Computed values

formula & space group & method & result \\
\hline
V$_{2}$SbO$_{6}$ & P4$_{2}$/mnm & r²SCAN+U & largest altermagnetic band splitting 0.13 eV; average AM spin splitting 0.026 eV; energy of the lowest non-altermagnetic order relative to the lowest altermagnetic order 0.6 meV per magnetic atom \\
V$_{7}$O$_{8}$ & P-1 & r²SCAN+U & maximum local magnetic moment 2.13 μB; saturation magnetic polarisation J$_{s}$ 0.00 T; E(lowest non-FM order) − E(FM) -220.7 meV per magnetic atom \\